First-principles data

Calculations on the gas-phase reaction Zr(NMe2)3(NEt2) → ZrH(NMe2)3 + EtN=CHMe with r²SCAN-D4//PBE0-D3(BJ) (remark: not checked against measurements) yield a ΔH_rxn at 298 K of 172.1 kJ mol⁻¹.
Calculations on the gas-phase reaction Ga(iPr)3 + HF → Ga(iPr)2F + C3H8 with PBE0-D3(BJ) yield a ΔH_rxn at 298 K of -130.3 kJ mol⁻¹ and a molar reaction entropy Δ_rS_m at 298 K and 1 bar of 33 J/(mol K).
With ωB97M(2)//PBE0-D3(BJ), we obtain for the gas-phase reaction Ni(CH2CHCH2)2 → Ni(CH2CHCH2) + CH2CHCH2 (remark: not checked against measurements; far from the other functionals) a Δ_rH(298 K) of 418.0 kJ mol⁻¹.
With r²SCAN-D4//PBE0-D3(BJ), we obtain for the gas-phase reaction SiF2(CH3)2 → SiF2(CH2)(CH3) + H (remark: not checked against measurements) a Δ_rH(298 K) of 410.3 kJ mol⁻¹.